Calculated properties

Within r²SCAN-D4/SMD//B3LYP-D4, Zr–O bond cleavage in Zr(OH)3-OZr(OH)3 (ZrO2 cluster model) by acetic acid in aqueous solution (3 additional explicit H₂O, etchant at 1 mol L⁻¹, path starting with binding of the new group at the metal center) (remark: this method missed its lab check; the metal has fewer neighbors than in many solids, so may react far more easily than its film; the metal may hold too few waters; ωB97M-V's barriers on metals are below measured ones; forms with a further bridge, which can be much lower, were left out) is found to have a Gibbs energy barrier at 25 °C (largest rise from the reactants or any minimum reached first) of 43.1 kJ/mol and a log10 of the Eyring rate per bond in s⁻¹ (25 °C, 1 mol/L of etchant) of 5.2.

H3PO4 attack on a MoO2(OH)-OMoO2OH cluster representing MoO3 with Mo–O bond rupture in aqueous medium (1 further explicit water, etchant at 1 mol/L, an alternative to the lowest path found, a path on which the metal first binds the new group) was studied in ωB97M-V/SMD//B3LYP-D4 (remark: this method missed its lab check; the metal has fewer neighbors than in many solids, so may react far more easily than its film; the metal may hold too few waters; ωB97M-V's barriers on metals are below measured ones; forms with a further bridge, which can be much lower, were left out), where its Gibbs energy barrier at 25 °C (largest rise from the reactants or any minimum reached first) equals 48.7 kJ/mol.

Within r²SCAN-D4/SMD//B3LYP-D4, the wet-etch step in which HF and H3O⁺ in water jointly break the Ge-Si bond of the SiGe cluster model Ge(SiH3)3-SiH3 (3 additional explicit water molecules, 1 M preassociated etchant, direct pathway without adduct formation) (remark: this method missed its lab check; a lower path may exist; ωB97M-V's barriers for Ge and SiGe are far above those from measured etch rates) is found to have a Gibbs energy barrier at 25 °C (largest rise from the reactants or any minimum reached first) of 194.0 kJ/mol and a log10 of the Eyring rate per bond in s⁻¹ (25 °C, 1 mol/L of preassociated etchant) of -21.2.

H3PO4 attack on a WO2(OH)-OWO2OH cluster representing WO3 with W–O bond rupture in aqueous medium (3 additional explicit H₂O, etchant at 1 mol L⁻¹, path starting with binding of the new group at the metal center) was studied in PBE0-D3(BJ)/SMD//B3LYP-D4 (remark: this method missed its lab check; the metal has fewer neighbors than in many solids, so may react far more easily than its film; the metal may hold too few waters; ωB97M-V's barriers on metals are below measured ones; forms with a further bridge, which can be much lower, were left out), where its Gibbs energy barrier at 25 °C (largest rise from the reactants or any minimum reached first) equals 45.9 kJ/mol and its log10 of the Eyring rate per bond in s⁻¹ (25 °C, 1 mol/L of etchant) equals 4.8.

Within ωB97M-V/SMD//B3LYP-D4, hydrolysis of Ge(OH)3–SiH3 (a cluster mimicking SiGe) at the Ge–Si bond promoted by H3PO4(aq) (with 3 extra explicit water molecules and 1 M etchant, via an associative route other than the lowest route identified) (remark: this method missed its lab check; ωB97M-V's barriers for Ge and SiGe are far above those from measured etch rates) is found to have a Gibbs energy barrier at 25 °C (largest rise from the reactants or any minimum reached first) of 183.8 kJ/mol.

Within ωB97M-V/SMD//B3LYP-D4, the Ge–O bond-breaking reaction in aqueous HF2⁻ etching of SiGe oxide, modeled by the Ge(OH)3-OSiH3 cluster (2 additional explicit water molecules, 1 M etchant, associative mechanism) (remark: this method missed its lab check) is found to have a Gibbs energy barrier at 25 °C (largest rise from the reactants or any minimum reached first) of 35.0 kJ/mol, a log10 of the Eyring rate per bond in s⁻¹ (25 °C, 1 mol/L of etchant) of 6.7 and a log10 of the second-order Eyring rate constant per bond in L mol⁻¹ s⁻¹ (25 °C, dilute limit) of 6.7.

Within PBE0-D3(BJ)/SMD//B3LYP-D4, the Si-O hydrolysis step in acidic wet etching of SiO2 (modeled by the Si(OSiH3)2(OH)-OH cluster) with aqueous H3O⁺ (3 additional explicit water molecules, 1 M etchant, associative mechanism) (remark: this method missed its lab check; probably too high, as the hydronium must stay beside the bond) is found to have a Gibbs energy barrier at 25 °C (largest rise from the reactants or any minimum reached first) of 74.3 kJ/mol and a log10 of the Eyring rate per bond in s⁻¹ (25 °C, 1 mol/L of etchant) of -0.2.

Within r²SCAN-D4/SMD//B3LYP-D4, hydrolysis of SiF3–NHSi(CH3)3 (a cluster mimicking SiCN) at the Si–N bond promoted by H3PO4(aq) (3 additional explicit water molecules, 1 M etchant, associative mechanism) (remark: this method missed its lab check; ωB97M-V's Si-N barriers are far below those from measured etch rates) is found to have a Gibbs energy barrier at 25 °C (largest rise from the reactants or any minimum reached first) of 53.5 kJ/mol and a log10 of the Eyring rate per bond in s⁻¹ (25 °C, 1 mol/L of etchant) of 3.4.

HF2⁻-induced splitting of SiH2(GeH3)-OH (SiGe model cluster) at its Si–O bond under aqueous conditions (3 additional explicit water molecules, 1 M etchant, associative mechanism) was studied in DLPNO-CCSD(T)/CBS//B3LYP-D4 plus ωB97M-V/SMD solvation (remark: this method missed its lab check; rough, as its top isn't a saddle), where its Gibbs energy barrier at 25 °C (largest rise from the reactants or any minimum reached first) equals 56.9 kJ/mol and its log10 of the Eyring rate per bond in s⁻¹ (25 °C, 1 mol/L of etchant) equals 2.8.

water-induced Si–O bond scission in aqueous Si(OH)2F-OSiH3 (a molecular model of SiO2) (no extra explicit waters, [etchant] = 1 mol/L, alternative (non-lowest) associative route) was studied in LC-ωPBE-D3(BJ)/SMD//B3LYP-D4 (remark: this method missed its lab check), where its Gibbs energy barrier at 25 °C (largest rise from the reactants or any minimum reached first) equals 126.5 kJ/mol.

the aqueous reaction Si(NHSiH3)2F-NHSiH3 + HF + H3PO4 (Si–N cleavage, silicon nitride cluster model) (microsolvated by 3 additional H2O, c(preassociated etchant) = 1 mol/L, competing associative path, not the lowest path found) was studied in ωB97M-V/C-PCM//B3LYP-D4 (remark: this method missed its lab check; ωB97M-V's Si-N barriers are far below those from measured etch rates), where its Gibbs energy barrier at 25 °C (largest rise from the reactants or any minimum reached first) equals 49.8 kJ/mol.

Within ωB97M-V/C-PCM//B3LYP-D4, the aqueous cleavage of the B-O bond of B(OH)2-OSi(OH)3 (a cluster model of borosilicate glass) by H3PO4 (no further explicit waters, etchant at 1 mol/L, an alternative to the lowest path found, associative path) (remark: this method missed its lab check) is found to have a Gibbs energy barrier at 25 °C (largest rise from the reactants or any minimum reached first) of 50.8 kJ/mol.

Within ωB97M-V/C-PCM//B3LYP-D4, Si–O bond cleavage in SiH(OSiH3)2–OSiH3 (HSQ cluster model) by HF2⁻ in aqueous solution (with 3 extra explicit water molecules and 1 M etchant, via an associative route other than the lowest route identified) (remark: this method missed its lab check; rough, as a constrained structure stands in for a saddle) is found to have a Gibbs energy barrier at 25 °C (largest rise from the reactants or any minimum reached first) of 62.4 kJ/mol.

aqueous F⁻ attack on the Si-H bond of Si(SiH3)F2-H, a cluster model of silicon, in the presence of NH4⁺ (microsolvated by 3 additional H2O, c(preassociated etchant) = 1 mol/L, competing associative path, not the lowest path found) was studied in r²SCAN-D4/SMD//B3LYP-D4 (remark: this method missed its lab check; rough, as a constrained structure stands in for a saddle), where its Gibbs energy barrier at 25 °C (largest rise from the reactants or any minimum reached first) equals 71.3 kJ/mol.

Within LC-ωPBE-D3(BJ)/SMD//B3LYP-D4, the aqueous cleavage of the Cd-S bond of Cd(OH)(H2O)2-SH (a cluster model of CdS) by HF (3 further explicit waters, etchant at 1 mol/L, an alternative to the lowest path found, direct path with no adduct) (remark: this method missed its lab check; the metal has fewer neighbors than in many solids, so may react far more easily than its film; the metal may hold too few waters; ωB97M-V's barriers on metals are below measured ones) is found to have a Gibbs energy barrier at 25 °C (largest rise from the reactants or any minimum reached first) of 70.3 kJ/mol.

Within ωB97M-V/SMD//B3LYP-D4, the aqueous reaction of H3PO4 with Si(OH)3–NHSiH3 (a molecular model of silicon nitride) to cleave the Si–N linkage (with 1 more explicit water and 1 M etchant, adduct-forming associative path) (remark: this method missed its lab check; ωB97M-V's Si-N barriers are far below those from measured etch rates) is found to have a Gibbs energy barrier at 25 °C (largest rise from the reactants or any minimum reached first) of 34.2 kJ/mol, a log10 of the Eyring rate per bond in s⁻¹ (25 °C, 1 mol/L of etchant) of 6.8 and a log10 of the second-order Eyring rate constant per bond in L mol⁻¹ s⁻¹ (25 °C, dilute limit) of 6.8.